CaMn2P4O14 [No. 1]; HSE06; ε∞ 3.04; optical refractive index 1.74; birefringence magnitude 0.175; reflectivity below the band gap 0.074; electronic polarizability 24.6 Å³ per formula unit